First-principles data

Mg2 Mn1 O8 P2 (011) surface (space group No. 14), O termination above Mg, O, P and O, from the bulk band edges by r2SCAN+U => ionisation energy 6.60 eV
beryllium selenide (BeSe) (space group No. 136), (001) surface plane, BeSe termination above BeSe, from the bulk band edges by DFT-r2SCAN => ionisation energy 6.02 eV
Cu1 O5 Se2 (110) surface (space group No. 15), O termination above Se and 2 O, from the bulk band edges by r2SCAN+rVV10 => ionisation energy 5.77 eV
cesium thulium zinc telluride (CsTmZnTe3) (space group No. 63), (001) surface plane, half a layer of CsZnTe termination above Te, from the bulk band edges by r2SCAN+rVV10 (remark: 4f levels left out) => ionisation energy 4.48 eV
Al1 Cu2 In1 S3 Se1 (100) surface (space group No. 1), Cu termination above S, from the bulk band edges by DFT-HSE06 => ionisation energy 6.02 eV
Ba2 Ca1 H6 O16 P4 (011) surface (space group No. 14), BaHO2 termination above HO, from the bulk band edges by DFT-r2SCAN => ionisation energy 7.10 eV
murdochite-type Mg6MnO8 (100) surface, O termination above Mg4O2, from the bulk band edges by r2SCAN+U => ionisation energy 5.92 eV
hexagonal MoSi2 (0001) surface, MoSi2 termination above MoSi2, from the bulk band edges by DFT-r2SCAN => ionisation energy 3.85 eV
Dy2 O6 S1 (20-1) surface (space group No. 15), 2 O termination above O, from the bulk band edges by DFT-HSE06 (remark: 4f levels left out) => ionisation energy 7.82 eV
RuGa3 intermetallic (space group No. 136), (111) surface plane, 2 Ga termination above Ru, from the bulk band edges by DFT-r2SCAN => ionisation energy 4.60 eV
P2 Rb3 S8 Sm1 (10-1) surface (space group No. 4), Rb termination above S, from the bulk band edges by r2SCAN+rVV10 (remark: 4f levels left out) => ionisation energy 4.39 eV
cesium samarium sulfide (CsSmS2) (space group No. 166), (0001) surface plane, half a layer of Cs termination above S, from the bulk band edges by r2SCAN+rVV10 (remark: 4f levels left out) => ionisation energy 2.11 eV
tetragonal HfO2 (100) surface, half a layer of HfO2 termination above HfO2, from the bulk band edges by DFT-r2SCAN => ionisation energy 6.67 eV
NaCuZr2F11 (space group P-1), (010) surface, ending in F over F, from the bulk band edges by DFT-HSE06 => ionisation energy 10.50 eV
K2Fe(SO4)2·6H2O (10-2) surface (space group No. 14), half a layer of H termination above half a layer of H and H, from the bulk band edges by DFT-HSE06 => ionisation energy 4.88 eV
Ca2YW2O8(AsO4) (space group I41/a), (116) surface, ending in O over O, O and O, from the bulk band edges by DFT-r2SCAN => ionisation energy 7.79 eV
calcium ruthenium oxide (Ca2Ru2O7) (space group No. 46), (101) surface plane, half a layer of O termination above O and 2 O, from the bulk band edges by DFT-HSE06 => ionisation energy 6.19 eV
Cd2Sn2SbP3 (space group C2), (20-1) surface, ending in half a plane of P over Sn, from the bulk band edges by DFT-HSE06 => ionisation energy 4.98 eV
Y3ScO6 (space group Ia-3), (201) surface, ending in Y over YO2, from the bulk band edges by DFT-r2SCAN => ionisation energy 5.13 eV
Ca2FeSbO6 (space group P21/c), (010) surface, ending in 2 O over Ca, from the bulk band edges by r2SCAN+U => ionisation energy 6.73 eV
VSb2O5 (space group Pnma), (001) surface, ending in half a plane of O over half a plane of Sb, half a plane of V, half a plane of O, half a plane of O, O, half a plane of O, half a plane of V, half a plane of Sb, 2 Sb, V, 2 O, half a plane of O and 4 O, from the bulk band edges by r2SCAN+U => ionisation energy 5.47 eV
delta-GeS2 (101) surface, S termination above Ge, S, S, GeS and S, from the bulk band edges by r2SCAN+rVV10 => ionisation energy 5.93 eV
C7H9Cl4Hg2NO (010) surface (space group No. 2), Hg termination above Cl, from the bulk band edges by r2SCAN+rVV10 => ionisation energy 7.43 eV
strontium silver arsenide (SrAgAs) (space group No. 194), (10-11) surface plane, half a layer of Sr termination above Ag, from the bulk band edges by DFT-r2SCAN => ionisation energy 2.40 eV
K1 P1 S4 Sr1 (100) surface (space group No. 62), K termination above S, from the bulk band edges by r2SCAN+rVV10 => ionisation energy 4.65 eV
Sr2VO4 (space group Pna21), (100) surface, ending in O over SrO, from the bulk band edges by DFT-HSE06 (remark: The ionisation energy lies outside the usual range, so it may be wrong) => ionisation energy 4.22 eV
silver titanium fluoride (AgTiF6) (space group No. 2), (10-1) surface plane, half a layer of Ag termination above F, from the bulk band edges by DFT-r2SCAN => ionisation energy 8.80 eV
copper magnesium indium sulfide (CuMg2InS4) (space group No. 121), (101) surface plane, half a layer of Cu termination above S, from the bulk band edges by DFT-r2SCAN => ionisation energy 5.55 eV
silver gallium sulfide (AgGaS2) (space group No. 33), (010) surface plane, S termination above AgGa, from the bulk band edges by DFT-r2SCAN => ionisation energy 6.17 eV
strontium calcium vanadium oxide (SrCa2V2O8) (space group No. 148), (0001) surface plane, Ca termination above 3 O, from the bulk band edges by DFT-HSE06 => ionisation energy 6.01 eV
C5H9Cl5MoNO2 (001) surface (space group No. 4), Cl (out of HCl) termination above H (out of HCl) and C, from the bulk band edges by r2SCAN+rVV10 => ionisation energy 5.64 eV
barium copper vanadium oxide (BaCuV2O7) (space group No. 62), (100) surface plane, Ba termination above 2 O, from the bulk band edges by DFT-r2SCAN => ionisation energy 4.52 eV